First-principles data

We ran r2SCAN+rVV10 on the (10-11) face of CoAs<sub>2</sub>O<sub>6</sub> (space group P-31m) (12.1 Å thin film) (remark: not the ground state) and found that its CBM depth below vacuum is 5.19 eV.

We ran DFT-HSE06 on the (1 0 0) face of LaAg<sub>3</sub>Al (space group I4mm) (4.3 Å thin film) and found that its calculated bandgap is 0.00 eV.

When the (1 1 1) face of CmPd<sub>3</sub> (space group Pm-3m) (7.1 Å thin film) is calculated with DFT-r2SCAN (remark: not the ground state; doubtful: it includes the strain energy of another functional's geometry), the E<sub>surf</sub> is 1.38 J m-2.

When a neutral Li interstitial in LiAcSbH (space group P3m1) (32-atom cell, from the pure elements) is calculated with BEEF-vdW (remark: doubtful), the energy of formation is 1.55 eV.

We ran DFT-r2SCAN on a neutral Rh vacancy (VRh) in MgRh<sub>4</sub>NiIn<sub>2</sub> (space group P4/mmm) (supercell of 32 atoms) and found that its mean radial shift ⟨Δr⟩ of the defect's first neighbours (negative if inward) is -0.022 Å and its largest displacement magnitude among host-lattice atoms is 0.166 Å.

We ran DFT-r2SCAN on Zr5Al2Sn (space group Fmmm) and found that its density of electronic states g(E) within roughly 0.4 eV on either side of the Fermi level is 1.105 states/eV per atom.

When Hf substituting for Ti in D019 Ti3In (space group P63/mmc) (1 in 18) is calculated with DFT-PBEsol, the density of electronic states g(E) within roughly 0.4 eV on either side of the Fermi level is 1.226 states/eV per atom.

When a neutral Zn vacancy (VZn) (site 1 of 5) in Cd<sub>2</sub>Zn<sub>5</sub>S<sub>5</sub>Se<sub>2</sub> (space group R3m) (supercell of 42 atoms) is calculated with r2SCAN+D3(BJ)-ATM (remark: doubtful: the moment doesn't fit the electron count, so bands are partly filled on this k-mesh), the total spin moment per cell is 0.985 μ_B and the max. atomic spin moment m<sub>s</sub> is 0.142 μ_B.